r2SCAN meta-GGA run on beta-Si3N4 [P63/m], interstitial Au, charge +1 (remark: such values missed their lab check) finished: ΔEB(N 1s) relative to the perfect crystal (initial state, mean of 3 atoms 2.4 Å from the defect centre) = 1.33 eV, ΔEB(N 1s) relative to the perfect crystal (initial state, mean of 6 atoms 2.9 Å from the defect centre) = 0.65 eV